Calculations on C20H18O2 (P21/c) with r²SCAN+rVV10 yield a number of electrons in occupied 2p states per C atom of 2.8, a mean energy of the filled carbon 2p states measured from the valence band edge of -5.29 eV, a number of electrons in occupied 1s states per H atom of 0.7, a mean energy of the filled hydrogen 1s states measured from the valence band edge of -6.06 eV, a number of electrons in occupied 2p states per O atom of 4.2 and a mean energy of the filled oxygen 2p states measured from the valence band edge of -4.89 eV.
With r2SCAN, we obtain for CaZr4(PO4)6 (R-3) a number of electrons in occupied 4d states per Zr atom of 1.7, a mean energy of the filled zirconium 4d states measured from the valence band edge of -3.87 eV, a number of electrons in occupied 3p states per P atom of 1.0, a mean energy of the filled phosphorus 3p states measured from the valence band edge of -5.00 eV, a number of electrons in occupied 2p states per O atom of 5.0 and a mean energy of the filled oxygen 2p states measured from the valence band edge of -2.68 eV.